Calculated properties

Y3Sc2Al3O12 in Ia-3d, neutral Y-on-Sc antisite, 80-atom cell, from the pure elements
functional: r²SCAN+D3(BJ)
defect formation energy: 0.67 eV

Hf2Ru6C in Fm-3m, neutral V_{Hf} defect, 36-atom simulation cell
functional: TM
density of states within about 0.4 eV of the Fermi level: 1.060 states/eV per atom